Computed values

According to r²SCAN+rVV10, acetic acid adsorbed on fluorinated wurtzite ZnO(10-10), with 11.9 F per nm² (adsorbed as the whole molecule, 0.75 per square nanometre) (remark: the surface is metastable, as it has a lower form) has a deformation energy of the surface of 0.86 eV, a deformation energy of the adsorbate of 0.50 eV, an interaction energy of the deformed adsorbate and surface of -2.79 eV and a nonlocal dispersion term of the adsorption energy of -0.35 eV.
At the HSE06 on r²SCAN geometries level, an O atom (bonded to 1 In and 3 Zn; 3.16 Å from the defect) at an O vacancy holding one H (charge +1; as H on metal; the missing O was bonded to 1 In and 2 Zn; nearest metals In at 1.9 Å, Zn at 2.2 Å, Zn at 2.3 Å, Zn at 3.3 Å and In at 4.1 Å) in a-InGaZnO4 at a low density of 5.24 g/cm³ (remark: such values missed their lab check; a learned potential made the glass; includes a lasting rearrangement of the glass) shows a quadrupole coupling C_Q of ¹⁷O of 2.31 MHz.